Simulation summary

C₉H₃Cl₄NO₂ (space group P2₁2₁2₁) / r2SCAN+rVV10 / cell volume per atom 13.9 Å3/atom
Nb₆NiGa (space group Pm-3) / DFT (r2SCAN) / cell volume per atom 16.8 Å3/atom